Calculated properties

We ran r2SCAN+rVV10 on tetragonal CrHg2Cs2Br4 (I4/mmm, no. 139) and found that its Cr-projected spin moment magnitude from a calculation with spin-orbit coupling is 3.43 μ_B.